Computed values

(110) NiCu2Be2 surface (space group #139), spin-unpolarized | r²SCAN | γ_surf: 2.06 J/m²
LiTa3Os4 (space group R-3m), (10-10) surface | r²SCAN | γ_surf: 3.29 J/m²
(001) La2TbAu2As4 surface (space group #8) | r²SCAN | γ_surf: 0.27 J/m²
(010) CaYGaGeO6 surface (space group #7) | r2SCAN+rVV10 | γ_surf: 1.56 J/m²
(311) Pd5Tl3 surface (space group #15) | r²SCAN | γ_surf: 0.98 J/m²
(001) Pd2AlSi surface (space group #4) | r²SCAN | γ_surf: 1.17 J/m²
Al2O3 (space group P63/mmc), (10-12) surface | r²SCAN | γ_surf: 1.59 J/m² [observed: Al2O3 (phase not stated): mean surface energy = 0.905 J/m² (face)]
(110) Al5Mo7N14 surface (space group #20) | r²SCAN | γ_surf: 2.70 J/m²